{"compound": "tetragonal IrCaNaH6", "space_group": "P42/mmc", "method": "optB88-vdW", "E_f [eV per atom]": -0.68}
{"compound": "monoclinic LuLaCl2Br4", "space_group": "C2", "method": "SevenNet-l3i5+D3(BJ) (machine-learned potential)", "E_f [eV per atom]": -2.25}
{"compound": "tetragonal PbCa3Se4", "space_group": "I4/mmm", "method": "PET-OMat-S (machine-learned potential)", "E_f [eV per atom]": -1.65}
{"compound": "Mn2FeNi9", "space_group": "P-3m1", "method": "PET-OMat-S (machine-learned potential)", "E_f [eV per atom]": -0.12}